DFT results

gas-phase dissociative electron attachment e⁻ + Me2NNH2 → CH3NNH2 + CH3⁻, parent molecule: 1,1-dimethylhydrazine; PBE0-D3(BJ)//ωB97X-D3(BJ) (remark: not checked against measurements); 0 K thermochemical threshold energy: 2.62 eV
the gas-phase dissociative ionization e⁻ + H2SO4 → SO2(OH) + OH⁺ + 2 e⁻, parent molecule: sulfuric acid; PBE0-D3(BJ)//ωB97X-D3(BJ) (remark: not checked against measurements); 0 K thermochemical threshold energy: 16.69 eV
gas-phase dissociative electron attachment e⁻ + tBuF → tBu + F⁻, parent molecule: tert-butyl fluoride; ωB97M-V//ωB97X-D3(BJ) (remark: not checked against measurements); 0 K thermochemical threshold energy: 1.64 eV
gas-phase dipolar dissociation e⁻ + P(OH) → P⁺ + OH⁻ + e⁻; r2SCAN-D4//ωB97X-D3(BJ) (remark: not checked against measurements); 0 K thermochemical threshold energy: 12.77 eV
gas-phase dissociative ionization e⁻ + TaEtCl4 → TaCl4⁺ + C2H5 + 2 e⁻; r2SCAN-D4//ωB97X-D3(BJ) (remark: not checked against measurements); 0 K thermochemical threshold energy: 9.14 eV
the gas-phase ion-pair formation e⁻ + BH(NMe2)2 → B(NMe2)2⁺ + H⁻ + e⁻; r2SCAN-D4//ωB97X-D3(BJ) (remark: not checked against measurements); 0 K thermochemical threshold energy: 8.68 eV
gas-phase dissociative ionization e⁻ + RuCp(allyl) → Ru(allyl)⁺ + Cp + 2 e⁻; B2GP-PLYP-D3(BJ)//ωB97X-D3(BJ) (remark: not checked against measurements); 0 K thermochemical threshold energy: 11.29 eV
gas-phase dissociative ionization e⁻ + Nb(NtBu)(OH)3 → Nb(OH)3⁺ + NtBu + 2 e⁻; ωB97M-V//ωB97X-D3(BJ) (remark: not checked against measurements); 0 K thermochemical threshold energy: 11.85 eV